First-principles data

Formula & Case & Method & Remark & Segregation energy at the most stable site, relative to a substitutional site in bulk Cu (negative = favorable segregation) [eV] \\
\hline
Pt solute atom at the [001] symmetric tilt Σ5 (210) grain boundary in face-centred cubic Cu & one solute atom per 0.86 nm² & RPBE & the same calculation in r2SCAN missed its lab check & -0.21 \\